Computed values

We ran r²SCAN on the neutral point defect W_Mo (next to 2 Ta and 6 W) in Mo6 Ta1 W5 (space group Immm, #71) (24-atom supercell) and found that its density of states within about 0.4 eV of the Fermi energy is 0.447 states/eV per atom.

When a 2D slab of Pd1 Se6 W1 Zr1 (space group Cm, #8) (2 layers thick) is calculated with rev-vdW-DF2 (remark: doubtful), the vacuum work function is 5.57 eV.

When ordered Sr0.5Ca0.5TiO3(100) (space group I-42m, #121) (d_slab = 5.4 Å) is calculated with HSE, the theoretical min. direct gap is 4.773 eV.

We ran GGA-PBEsol on Cu3 In2 Pd4 (space group C2/m, #12) and found that its volume per atom is 14.6 A^3/atom.